Simulation summary

- Si(001)-(2×1) slab with the remaining surface sites passivated by hydrogen, band of the umbrella of GeH3 bonded to Si (mixed with the umbrella of GeH3 bonded to Ge; one mode per cell) at the reacting site after the step Ge2H6(g) → GeH3* + GeH3* (at neighbouring atoms of two dimers in one row (bare Si and bare Ge)), 2.4 nm² cell: r2SCAN+rVV10 (remark: the product may have lower forms) harmonic wavenumber 780 cm-1, harmonic wavenumber with D in place of H 560 cm-1